Within transition-state theory on r2SCAN+rVV10 (no better than guessing on published processes), the initial uptake of (benzene)(1,3-cyclohexadiene)ruthenium after the inhibitor aniline (100 Pa; a layer with a one-molecule gap in each cell wherever it stays) on bare TiN(100) versus amorphous SiO2 with 4.1 OH per nm² (precursor at 10 Pa) (remark: this method missed its lab check on sticking probabilities; first steps on ideal surfaces, not a film's selectivity; one patch of a glass that a learned potential made; the limits are for a further step that takes 1 s or no time; the slab has a lower form; this approach missed its lab check on selectivity; uptake on SiO2 may be too low; uptake on TiN(100) is rough) is found to have a lower limit of log10 of the uptake rate on TiN(100) over that on SiO2 (150 °C) of -24.8, a lower limit of log10 of the uptake rate on TiN(100) over that on SiO2 (250 °C) of -20.0, a lower limit of log10 of the uptake rate on TiN(100) over that on SiO2 (350 °C) of -16.7, a upper limit of log10 of the uptake rate on TiN(100) over that on SiO2 (150 °C) of -22.1, a upper limit of log10 of the uptake rate on TiN(100) over that on SiO2 (250 °C) of -15.2 and a upper limit of log10 of the uptake rate on TiN(100) over that on SiO2 (350 °C) of -10.5.